DFT results

HISS run on 4H-silicon carbide, palladium dopant on a silicon site (Pd(Si)), at the h site of Si, total magnetic moment 2 μ_B for q = 0 and 3 μ_B for q = -1 (remark: from an extrapolated curve; such barriers missed their lab check, and real ones can be far lower) finished: classical activation energy for hole capture at charge -1, from the CC diagram = 1.69 eV
HSE06 run on monoclinic hafnium oxide in P2₁/c, magnesium dopant on a hafnium site (Mg(Hf)), net magnetization 0 μB (q = 0), 1 μB (q = -1) (remark: one charge is never the lowest (negative U); the carrier changes its orbital on the way; one vibration describes it poorly; from an extrapolated curve; such barriers missed their lab check, and real ones can be far lower) finished: classical thermal barrier for electron capture from the 1D configuration-coordinate model, starting charge state 0 = 0.00 eV, nonradiative electron capture barrier in the Marcus approximation, charge state 0 before capture = 0.04 eV
r²SCAN run on beta-silicon nitride, titanium in an interstitial position (Tiᵢ), net magnetization 1 μB (q = -1), 0 μB (q = -2) (remark: one charge is never the lowest (negative U); from an extrapolated curve; such barriers missed their lab check, and real ones can be far lower) finished: classical activation energy for hole capture at charge -2, from the CC diagram = 2.19 eV